Simulation summary

With PBEsol, we obtain for BiCa4S2I [I4/mmm] a compression modulus of 42 GPa.

With PET-MAD-S 1.6 (machine-learned potential), we obtain for CdZn3Se3Te [P3m1] a compression modulus of 53 GPa.

With r2SCAN, we obtain for PtRuP [F-43m] a compression modulus of 255 GPa.

With PET-MAD-S 1.6 (machine-learned potential), we obtain for NbTa2VC4 [Cmmm] a compression modulus of 246 GPa.

Calculations on InGaS2 [C2/c] with PBEsol yield a compression modulus of 23 GPa.

With PBEsol, we obtain for ordered Al0.5In1.5SSe2 [Cm] a compression modulus of 20 GPa.

With PET-OMat-S (machine-learned potential), we obtain for HgNaCsSe2 [I-4m2] a compression modulus of 17 GPa.

Calculations on ordered Ba0.5Sr0.5Ru2GeAs0.5P0.5 [Amm2] with PBEsol yield a compression modulus of 83 GPa.

Calculations on Mg6ZnO7 [Immm] with PET-OMAD-S (machine-learned potential) yield a compression modulus of 170 GPa.

With PET-OMat-S (machine-learned potential), we obtain for PtZrGe [F-43m] a compression modulus of 142 GPa.

Calculations on ordered Mg0.4Zn0.6S0.2Te0.8 [R3m] with PET-OMAD-S+D3(BJ) (machine-learned potential) yield a compression modulus of 49 GPa.

Calculations on CaKI2Br [P1] with PET-OMat-S (machine-learned potential) yield a compression modulus of 12 GPa.

Calculations on Pt3Co3Mo2CrTa3 [P-1] with r2SCAN (remark: doubtful) yield a compression modulus of 207 GPa.

Calculations on Ba2AgP [R-3m] with PBEsol yield a compression modulus of 24 GPa.

With PBEsol, we obtain for ordered K0.25Rb0.75IBr0.5Cl0.5 [P1] a compression modulus of 10 GPa.

With PET-OMAD-S (machine-learned potential), we obtain for NbCu3 [I4/mmm] a compression modulus of 165 GPa.